{"compound": "4H-SiC", "space_group": "P63mc", "system": "Be on Si's site next to Ga on Si's site, 4H polytype, charge 0, spin 1/2, on the hexagonal site of Si and the hexagonal site of Si, about C1 symmetry, nucleus: Si with 4 C at 1.85 to 1.91 Å, 1.87 Å from the atom with the most spin", "method": "DFT-HSE06", "remark": "not fully relaxed; probably depends on the cell's size; the isotropic part lacks core polarization", "²⁹Si HFC Axx (principal value of smallest magnitude) [MHz]": 17.6, "median-magnitude eigenvalue of A(²⁹Si) [MHz]": 20.4, "silicon-29 hyperfine interaction along the principal axis of strongest coupling [MHz]": 21.4}